{"formula": "SnSSe", "case": "2D slab, uniaxial Δa/a_0 = +2.4% at fixed transverse dimensions, with a the shortest lattice vector", "xc": "HSE06@PBE", "remark": "doubtful", "ionization potential (IP) [eV]": 6.95}
{"formula": "t-Te", "case": "[1-100]–[11-20] shear strain: +1.5%", "xc": "PET-MAD-S 1.6+D3(BJ) (machine-learned potential)", "min. optical phonon freq. at Γ (imag. as negative) [cm-1]": 85.61}
{"formula": "ordered CdSe0.2Te0.8", "sg": "R3m, No. 160", "case": "under biaxial strain of -0.8% in the (0001) plane", "xc": "PBE", "strain energy per atom [meV atom⁻¹]": 0.968, "average in-plane stress (tensile positive) [GPa]": -0.539}
{"formula": "CaMgAsBr", "sg": "Pmm2", "xc": "PBE", "remark": "doubtful: it relaxed to a cell whose proportions differ from the given one's by over 8%", "atomic volume [Å³/atom]": 33.5}
{"formula": "Zr3Ge3N8", "sg": "Imm2, No. 44", "case": "+2% uniaxial deformation along [001]", "xc": "HSE06@PBE", "calculated minimum direct band gap [eV]": 2.148}
{"formula": "ordered Sn0.125Si0.875C", "sg": "P3m1, No. 156", "xc": "MACE-MPA-0 (machine-learned potential)", "elastic stiffness coefficient c44 [GPa]": 114.0, "polycrystalline Poisson's ratio ν (Hill average)": 0.221, "H_V (empirical estimate) [GPa]": 21.20, "longitudinal sound velocity v_l (polycrystalline) [km/s]": 10.15, "transverse elastic wave velocity in the polycrystal [km/s]": 6.077, "Debye temperature from elastic constants [K]": 893.9}
{"formula": "Zr3Cl4F2", "case": "2D slab, +1.5% in-plane uniaxial strain perpendicular to the shortest lattice vector", "xc": "r2SCAN", "E_vac − E_CBM [eV]": 2.87}
{"formula": "BaAl2HfO6", "sg": "Imm2, No. 44", "xc": "MACE-MPA-0 (machine-learned potential)", "atomic volume [Å³/atom]": 11.3}
{"formula": "rhombohedral Al4C3", "sg": "R-3m, No. 166", "case": "under biaxial strain of +3.6% in the (11-20) plane", "xc": "r2SCAN", "remark": "doubtful", "electron effective mass [m_0]": 0.33}
{"formula": "ordered CdSe0.5Te0.5", "sg": "P3m1, No. 156", "xc": "LDA", "elastic stiffness coefficient c44 [GPa]": 12.50, "polycrystalline Poisson's ratio ν (Hill average)": 0.364, "longitudinal sound velocity v_l (polycrystalline) [km/s]": 3.430, "transverse elastic wave velocity in the polycrystal [km/s]": 1.586, "Debye temperature from elastic constants [K]": 170.3}
{"formula": "ordered Sn0.5Si0.5O2", "sg": "P21, No. 4", "case": "+1.5% uniaxial deformation along [010]", "xc": "PBE", "electron effective mass [m_0]": 0.60}
{"formula": "MgCdZn2O4", "sg": "P3m1, No. 156", "case": "+2.25% uniaxial deformation along [11-20]", "xc": "SevenNet-0+D3(BJ) (machine-learned potential)", "strain energy per atom [meV atom⁻¹]": 1.790, "uniaxial stress (tension positive) [GPa]": 1.931}
{"formula": "BaMnSb2", "sg": "I4/mmm, No. 139", "case": "at 4 gigapascals", "xc": "PBEsol", "length of lattice vector a [Å]": 4.288, "c-axis lattice parameter [Å]": 23.20, "density [g/cc]": 6.785, "mean nearest-neighbour (NN) spacing [Å]": 2.934, "smallest first-neighbour distance of antimony [Å]": 2.646, "distance from Sb to its farthest first-shell neighbor [Å]": 3.032, "lab value": "BaMnSb2 (D023, I4/mmm) at ambient pressure: a = 4.53, c = 24.34 Å"}
{"formula": "Sn3HfO8", "sg": "R-3, No. 148", "xc": "PBEsol", "min. optical phonon freq. at Γ (imag. as negative) [cm-1]": -107.1}
{"formula": "TlCl", "sg": "Pm-3m", "xc": "MS2", "calculated minimum direct band gap [eV]": 2.089, "lab value": "smallest direct gap = 3.41 eV (CsCl structure, 4.2 K, X6+ to X6-)"}
{"formula": "ordered Sn0.25Si0.75C", "sg": "P3m1, No. 156", "case": "under biaxial strain of +1.5% in the (0001) plane", "xc": "LAK", "calculated E_gap [eV]": 2.00}
{"formula": "GeSnO3", "sg": "Amm2, No. 38", "case": "at 7.5 gigapascals", "xc": "PBE+D2", "calculated E_gap [eV]": 1.67}
{"formula": "TiBr2", "case": "sheet, -1.2% uniaxial strain along a shortest lattice vector", "xc": "LDA", "calculated minimum direct band gap [eV]": 0.417}
{"formula": "Sr2ZrSnO6", "sg": "P4/mmm", "xc": "LDA", "remark": "doubtful", "direction-averaged hole mass m_h (harmonic mean) [m_0]": 1.125}
{"formula": "YScInN3", "sg": "Imm2, No. 44", "xc": "r2SCAN", "energy relative to the C2/m ordering with 71% unlike pairs [meV atom⁻¹]": -13.65}
{"formula": "TaVO5", "sg": "P21/m, No. 11", "case": "under biaxial strain of +2.4% in the (001) plane, other dimensions fixed", "xc": "PET-MAD-S 1.6 (machine-learned potential)", "strain energy per atom [meV atom⁻¹]": 12.64, "average in-plane stress (tensile positive) [GPa]": 6.061}
{"formula": "rhombohedral BaTiO3", "sg": "R3m", "case": "+2% biaxial strain in the (0001) plane, other dimensions held", "xc": "GLLB-SC", "direction-averaged hole mass m_h (harmonic mean) [m_0]": 1.733}
{"formula": "CaZrO2S", "sg": "P4/mmm, No. 123", "xc": "r2SCAN", "remark": "doubtful: it includes the strain energy of another functional's geometry", "ΔE_f [eV atom⁻¹]": -2.90}
{"formula": "SnSe", "sg": "Cmcm, No. 63", "case": "-1.5% axial strain along [100] at fixed cross-section", "xc": "vdW-DF-C09", "strain energy per atom [meV atom⁻¹]": 1.723, "uniaxial stress (tension positive) [GPa]": -1.405}
{"formula": "Nb2W3C2N3", "sg": "P-6m2, No. 187", "case": "under biaxial strain of -2% in the (0001) plane", "xc": "RPBE", "calculated E_gap [eV]": 0.00}
{"formula": "TaVMoO8", "sg": "Cm, No. 8", "case": "at 2.5 gigapascals", "xc": "PBEsol", "atomic volume [Å³/atom]": 13.0}
{"formula": "Ni2GeSi", "sg": "Pmm2", "case": "+1.5% uniaxial strain along [100]", "xc": "PBEsol", "length of lattice vector a [Å]": 3.118, "cell length b [Å]": 3.273, "c-axis lattice parameter [Å]": 14.22, "density [g/cc]": 7.487, "mean nearest-neighbour (NN) spacing [Å]": 2.321, "smallest first-neighbour distance of germanium [Å]": 2.366}
{"formula": "ordered Ge1.5Si1.5N4", "sg": "Cc, No. 9", "xc": "r²SCAN+D3(BJ)", "remark": "doubtful: it includes the strain energy of another functional's geometry", "ΔE_f [eV atom⁻¹]": -0.73}
{"formula": "Ca2InTaO6", "sg": "I4/m", "xc": "r2SCAN", "remark": "doubtful", "direction-averaged hole mass m_h (harmonic mean) [m_0]": 5.411}
{"formula": "Mg2ZnO3", "sg": "P-3m1, No. 164", "case": "under biaxial strain of +0.75% in the (0001) plane", "xc": "HSE06@PBE", "calculated E_gap [eV]": 4.90}
{"formula": "TaMoTe4", "case": "2D slab", "xc": "MACE-MPA-0 (machine-learned potential)", "mean in-plane stiffness (2D Young's modulus) [N/m]": 62.29}
{"formula": "Si2CGe", "sg": "P-4m2, No. 115", "xc": "PBE", "bulk modulus B [GPa]": 115}